Computed values

Compound; System; Functional; Distance between the slab's top and bottom atomic planes, not counting H [Å]; Minimum interatomic distance excluding H atoms [Å]
(112̄0) wurtzite Si₀.₅Ge₀.₅ surface; slab thickness 11.9 Å, H-passivated; DFT-r2SCAN; 9.702; 2.382